Computed values

formula & space group & theory & calculated band gap [eV] \\
\hline
La$_2$LuO$_3$ & #164 & HSEsol+SOC & 0.00 \\
Y$_3$Tl$_3$S$_3$TeSe$_2$ & #8 & r2SCAN0 & 2.71 \\
Sn$_2$As$_2$Te$_5$ & #8 & HSE06 & 0.00 \\
HgTlGaSnBr$_4$ & #8 & HSE06 & 2.26 \\